First-principles data

When CMgN₂ (space group R3̄m, no. 166) is calculated with HSE06, the volume is 11 A^3/atom.